First-principles data

crystal	system	theory	remark	result
SiO2-covered Si(001) (model #3)	Si atom (bonded to 1 H at 1.50 Å and 4 O at 1.68 to 1.76 Å; bonded to the added H; 3.2 Å into the amorphous SiO2 from the interface) at interstitial H (charge -1; 4.5 Å into the amorphous SiO2 from the interface) in a stack	r2SCAN ΔSCF on HSE06 geometries	atoms' shifts narrowly missed their lab check; one small model of the interface; the frozen core made Si's shifts 12% too large in test molecules	core-level Si 2p binding-energy shift (relative to the same atom without the defect) -2.11 eV
diamond cubic elemental silicon	complex of a substitutional boron impurity and copper in an interstitial position (B_Si–Cu_i), charge 0, atom: Si with 1 B at 2.16 Å, 3 Si at 2.37 to 2.45 Å and 1 Cu at 2.48 Å, 2.2 Å from the defect	PBEsol ΔSCF on r2SCAN geometries	such values missed their lab check; one k-point can split like atoms by about 0.3 eV; the frozen core may make Si's shifts 10 to 20% too large	core-level Si 2p binding-energy shift (relative to the perfect crystal) 0.20 eV
nitrided SiO2 layer on (11-20)-oriented 4H-SiC	Si atom (bonded to 1 N at 1.89 Å and 2 C at 2.05 to 2.08 Å; 0.0 Å from the defect's centre; 0.4 Å into the 4H-SiC from the interface) at a Si dangling bond (backed by two C and one N) (charge -1; 0.4 Å into the 4H-SiC from the interface) in a stack	r2SCAN ΔSCF on HSE06 geometries	atoms' shifts narrowly missed their lab check; one small model of the interface; the frozen core made Si's shifts 12% too large in test molecules	core-level Si 2p binding-energy shift (relative to the mean line inside the 4H-SiC without the defect) -1.61 eV